Simulation summary

vdW-DF3-opt1 gives La<sub>6</sub>Cu<sub>2</sub>SiGeSe<sub>14</sub> (No. 143) a formation energy of -1.5 eV per atom.
r²SCAN gives LaTeO (No. 139) a formation energy of -2.7 eV per atom.
r²SCAN gives Pb<sub>4</sub>CdSe<sub>2</sub>Te<sub>3</sub> (No. 160) a formation energy of -0.5 eV per atom.
r²SCAN gives In<sub>2</sub>Ga<sub>3</sub>AlNP<sub>5</sub> (No. 8) a formation energy of -0.4 eV per atom.
r²SCAN gives Ta<sub>2</sub>ZrTiN<sub>4</sub> (No. 65) a formation energy of -1.5 eV per atom.
WC gives Ca3IrAl3Si2 (P-62m) (remark: doubtful: it includes the strain energy of another functional's geometry) a formation energy of -0.6 eV per atom.
optPBE-vdW predicts that MgGaAsO (Pca21) has a formation energy of -1.4 eV per atom.
PBEsol+D3(BJ) predicts that Na<sub>4</sub>BrF<sub>3</sub> (No. 221) has a formation energy of -2.3 eV per atom.